Simulation summary

Calculations on Hf₄Sn₂SiGeO₁₆ (Pmmm) with SevenNet-0+D3(BJ) (machine-learned potential) yield an arithmetic mean of the Voigt and Reuss shear moduli of 95.02 GPa, an E_VRH of 247.8 GPa, a highest Gamma-point phonon wavenumber of the calculated cell of 777.8 1/cm, a formation energy referenced to the Immm phases of Hf₂SnSiO₈ and Hf₂SnGeO₈ of 2.076 meV per atom, a Poisson's ratio (Hill) of 0.304 and a polycrystalline P-wave velocity of 6.549 km/s.
Calculations on ordered CdS₀.₇₅Te₀.₂₅ (Pmm2) with Stillinger-Weber (force field) yield an arithmetic mean of the Voigt and Reuss shear moduli of 33.72 GPa, an E_VRH of 84.25 GPa, a Poisson's ratio (Hill) of 0.249, a polycrystalline P-wave velocity of 4.407 km/s, an aggregate shear-wave velocity VS of 2.547 km/s and a θD from the mean sound velocity of 281.0 K.
With MACE-MPA-0 (machine-learned potential), we obtain for Ti₃Co₃SiGe₂ (P-6) an arithmetic mean of the Voigt and Reuss shear moduli of 71.85 GPa, an E_VRH of 190.3 GPa, a highest Gamma-point phonon wavenumber of the calculated cell of 408.6 1/cm, a formation energy referenced to the P-62m phases of TiCoGe and TiCoSi of 6.986 meV per atom, a Poisson's ratio (Hill) of 0.324 and a polycrystalline P-wave velocity of 6.410 km/s.
With DFT-PBE, we obtain for Hf₂Zr₂Si₄Se₃S (I4mm) (remark: doubtful) an arithmetic mean of the Voigt and Reuss shear moduli of 62.15 GPa, an E_VRH of 147.2 GPa, a Poisson's ratio (Hill) of 0.185, a polycrystalline P-wave velocity of 4.827 km/s, an aggregate shear-wave velocity VS of 3.002 km/s and a θD from the mean sound velocity of 372.6 K.
With SevenNet-0 (machine-learned potential), we obtain for Co₂PtPd (Pmmm) an arithmetic mean of the Voigt and Reuss shear moduli of 63.43 GPa, an E_VRH of 171.2 GPa, a Poisson's ratio (Hill) of 0.350, a polycrystalline P-wave velocity of 4.608 km/s, an aggregate shear-wave velocity VS of 2.216 km/s and a θD from the mean sound velocity of 311.7 K.
With PET-MAD-S 1.6+D3(BJ) (machine-learned potential), we obtain for In₆Ga₆AsP₂Sb₉ (P1) an arithmetic mean of the Voigt and Reuss shear moduli of 27.09 GPa, an E_VRH of 69.07 GPa, a highest Gamma-point phonon wavenumber of the calculated cell of 320.4 1/cm, a formation energy referenced to the Cm phases of In₂Ga₂AsSb₃ and In₂Ga₂PSb₃ of -0.021 meV per atom, a Poisson's ratio (Hill) of 0.275 and a HV (empirical estimate) of 4.091 GPa.
Calculations on BaSrTiSnO6 (I-4) with rigid-ion Morse (force field) (remark: doubtful) yield an arithmetic mean of the Voigt and Reuss shear moduli of 90.58 GPa, an E_VRH of 228.6 GPa, a highest Gamma-point phonon wavenumber of the calculated cell of 832.5 1/cm, a Poisson's ratio (Hill) of 0.262, a polycrystalline P-wave velocity of 6.733 km/s and an aggregate shear-wave velocity VS of 3.825 km/s.
With DFT-PBE, we obtain for In₃Ga₃PAs₅ (P3m1) (remark: doubtful) an arithmetic mean of the Voigt and Reuss shear moduli of 27.29 GPa, an E_VRH of 70.20 GPa, an elastic stiffness constant C11 of 89.63 GPa, an elastic stiffness constant C12 of 44.99 GPa, an elastic stiffness constant C13 of 25.74 GPa and an elastic stiffness constant C33 of 120.7 GPa.
Calculations on Mg₅HgSTe₂Se₃ (Cm) with MACE-MPA-0 (machine-learned potential) yield an arithmetic mean of the Voigt and Reuss shear moduli of 15.33 GPa, an E_VRH of 40.89 GPa, a highest Gamma-point phonon wavenumber of the calculated cell of 296.1 1/cm and a formation energy referenced to the Cm phases of Mg₅HgSTe₅ and Mg₅HgSSe₅ of 17.93 meV per atom.
Calculations on Mg₂SnGeO₆ (R3) with rigid-ion Morse (force field) yield an arithmetic mean of the Voigt and Reuss shear moduli of 86.60 GPa, an E_VRH of 222.9 GPa, a highest Gamma-point phonon wavenumber of the calculated cell of 809.6 1/cm, a formation energy referenced to the R32 phases of MgGeO₃ and MgSnO₃ of -3.399 meV per atom, a Poisson's ratio (Hill) of 0.287 and a polycrystalline P-wave velocity of 7.402 km/s.
With MACE-MPA-0 (machine-learned potential), we obtain for ordered Ga₀.₅Al₀.₅Sb (Cm) an arithmetic mean of the Voigt and Reuss shear moduli of 16.09 GPa and an E_VRH of 42.96 GPa.
With PET-OMAD-S (machine-learned potential), we obtain for ZrTiNbN₃ (Imm2) an arithmetic mean of the Voigt and Reuss shear moduli of 133.3 GPa and an E_VRH of 342.0 GPa.